{"compound": "sodium phosphate monobasic", "space_group": "Fdd2", "method": "MACE-MPA-0 (machine-learned potential)", "formation energy from the elements [eV per atom]": -1.96, "measured": "NaH2PO4 (P21/c): formation enthalpy = -1536.8 kJ/mol (298 K)"}
{"compound": "Ba₃LiMg₄", "space_group": "P4/mmm", "method": "r2SCAN", "formation energy from the elements [eV per atom]": 0.00}
{"compound": "Ba₃Ce₄O₉", "space_group": "R3", "method": "r2SCAN", "remark": "doubtful: it includes the strain energy of another functional's geometry", "formation energy from the elements [eV per atom]": -3.35}
{"compound": "Ti₆CSe₂", "space_group": "C2/m", "method": "rMS-RPBEl", "remark": "doubtful: it includes the strain energy of another functional's geometry", "formation energy from the elements [eV per atom]": -0.78}
{"compound": "RhGa₂", "space_group": "P4/mmm", "method": "MACE-MPA-0 (machine-learned potential)", "formation energy from the elements [eV per atom]": -0.51}
{"compound": "Mg₆Ag₂Ga", "space_group": "P3̄m1", "method": "AM05", "remark": "doubtful: it includes the strain energy of another functional's geometry", "formation energy from the elements [eV per atom]": -0.12}
{"compound": "TiNb₂TaC₄", "space_group": "P2/m", "method": "PET-OMat-S (machine-learned potential)", "formation energy from the elements [eV per atom]": -0.67}
{"compound": "Fe₇Ni₂", "space_group": "P3̄m1", "method": "SOGGA11", "formation energy from the elements [eV per atom]": 0.03}